First-principles data

Task: estimate the binary-encounter-Bethe (BEB) theory on G0W0 levels//ωB97X-D3(BJ) result for gaseous Ga(iPr) (name: isopropylgallium) (remark: not checked against measurements).
Answer: electron energy at the peak of the ionisation cross section 68 eV

Task: estimate the binary-encounter-Bethe (BEB) theory on G0W0 levels//ωB97X-D3(BJ) result for gaseous MgI(NH2) (name: amidoiodomagnesium) (remark: not checked against measurements).
Answer: electron energy at the peak of the ionisation cross section 56 eV

Q: What does binary-encounter-Bethe (BEB) theory on G0W0 levels//ωB97X-D3(BJ) give for gaseous SiMe2(NMe2)2 (name: bis(dimethylamino)dimethylsilane) (remark: not checked against measurements)?
A: The electron energy at the peak of the ionisation cross section is 72 eV.

Task: estimate the binary-encounter-Bethe (BEB) theory on G0W0 levels//ωB97X-D3(BJ) result for gaseous AlMe2(NH2) (name: amidodimethylaluminium) (remark: not checked against measurements).
Answer: electron energy at the peak of the ionisation cross section 68 eV